Calculated properties

PZT 50/50 (Pb2ZrTiO6) in R3m, Pt_Pb, substitutional 3a site bonded to 9 O, mean bond length at the site 2.77 Å, atoms exchanged with the pure elemental phases by rev-vdW-DF2 with HSE06 band edges (remark: not checked against measurements) => formation energy for EF in the middle of the band gap 2.82 eV, favored charge state for the Fermi level at the gap center 0.00 e
tungsten trioxide (WO3) in P2_1/c, As_O, at the 4e position coordinated by 2 W atoms, mean bond length 1.91 Å, using elemental reservoirs by rev-vdW-DF2 with HSE06 band edges (remark: a lower state may be missing; an unsure finite-size correction; not checked against measurements) => formation energy for EF in the middle of the band gap -1.31 eV, favored charge state for the Fermi level at the gap center 7 e
Aurivillius-phase strontium bismuth tantalate in Cmc2_1, C_Sr, each chemical potential set to the energy per atom of the pure element by rev-vdW-DF2 with HSE06 band edges (remark: not checked against measurements) => formation energy for EF in the middle of the band gap 6.07 eV, favored charge state for the Fermi level at the gap center 2 e
ordered Ga0.5Al0.5Sb in P-4m2, K_Ga, ordered alloy, chemical potentials referenced to the elemental phases by rev-vdW-DF2 with HSE06 band edges (remark: not converged with the cell's size; not checked against measurements) => formation energy for EF in the middle of the band gap 2.03 eV, favored charge state for the Fermi level at the gap center -2 e